Simulation summary

crystal & system & method & remark & log10 of the uptake rate on TiN(100) over that on SiO$_2$ at 250 °C & log10 of the uptake rate on TiN(100) over that on SiO$_2$ at 400 °C \\
\hline
adsorbate-free TiN(100) paired with non-crystalline SiO$_2$ bearing 4.1 OH per square nanometre & initial uptake of MoCl5 after the inhibitor aniline (100 Pa; a full layer wherever it stays), P$_{prec}$ = 10 Pa & transition-state theory on r2SCAN+rVV10 (no better than guessing on published processes) & this method missed its lab check on sticking probabilities; first steps on ideal surfaces, not a film's selectivity; one patch of a glass that a learned potential made; the slab has a lower form; this approach missed its lab check on selectivity; uptake on SiO2 may be too low; uptake on TiN(100) is rough & -5.3 & -4.5 \\